First-principles data

We ran DFT (PBEsol) on AgAu<sub>3</sub>K<sub>4</sub>S<sub>8</sub>Zr<sub>2</sub> [#5] and found that its energy of formation is -0.98 eV per atom.
When NbPt<sub>2</sub>Ru [#123] is calculated with DFT (PBEsol), the bulk modulus is 295 GPa.
When the (010) surface plane of Cd5SSeTe3 [Cm, no. 8] (6.7 Å thin film) is calculated with DFT (PBEsol), the computed band gap is 1.54 eV.
When a (11-20)-oriented surface of AuBiInNi<sub>3</sub> [#156] (film thickness 8.8 Å) is calculated with DFT-LDA, the computed band gap is 0.00 eV.
We ran rMGGAC on the S<sub>O</sub> defect in perovskite barium tin oxide (x_S = 4.17%) (remark: doubtful: the run may have ended in a false, metastable or unconverged electronic or spin state) and found that its computed widest gap near the Fermi level is 1.366 eV and its computed gap between filled and empty levels is 1.366 eV. Experiment gives undoped BaSnO3 (perovskite, Pm-3m) a band gap of 3.1 eV.
We ran DFT (PBEsol) on Sn4Pb3GeSe2Te6 [Pm] and found that its density is 7.189 g/cm³, its mean distance to the nearest neighbour is 2.993 Å, its lattice constant a is 7.694 Å, its lattice constant b is 4.389 Å, its lattice constant c is 14.56 Å and its β of the conventional cell is 100.4 °.
When a neutral Bi-on-Se antisite in Bi2Se3 [R-3c] (30-atom cell) is calculated with DFT (PBEsol), the computed widest gap near the Fermi level is 0.384 eV and the computed gap between filled and empty levels is 0.000 eV. Measurements on undoped Bi2Se3 (phase not stated) find a band gap of 0.3 eV (bulk, approximate).
When a (10-10)-oriented surface of cobalt antimonate [#162] (film thickness 9.0 Å) is calculated with HSE06 hybrid DFT (remark: not the ground state), the largest spin moment on one atom is 2.780 μB.
When Ti4FeNi [Cmmm] is calculated with DFT (PBEsol) (remark: without LO-TO splitting), the top optical phonon is 323 cm⁻¹.
When BaF<sub>6</sub>V [#166] is calculated with r2SCAN meta-GGA (remark: doubtful), the hole mass (harmonic mean over directions) is 8.386 m_e.
When the V<sub>Nb</sub><sup>×</sup> defect in Nb<sub>2</sub>RuSi<sub>2</sub> [#12] (30-atom supercell, elemental reference states) is calculated with MACE-MPA-0 (machine-learned potential) (remark: doubtful: it relaxed to a cell whose proportions differ from the given one's by over 8%), the defect formation energy is 1.74 eV.
When a (001)-oriented surface of Ag<sub>2</sub>Mg<sub>4</sub>Sr [#136] (film thickness 9.1 Å) is calculated with SCAN+rVV10, the density of states within about 0.2 eV of the Fermi level is 0.331 states/eV per atom.